According to PET-OMAD-S (machine-learned potential), Zr₄Au in No. 12 has a shear modulus (Hill average) of 23.41 GPa, a Young's modulus (Hill average) of 64.97 GPa, a Poisson's ratio (Hill average) of 0.387, a longitudinal speed of sound in a polycrystal of 3.788 km/s, a transverse speed of sound in a polycrystal of 1.624 km/s and an elastic Debye temperature of 198.0 K.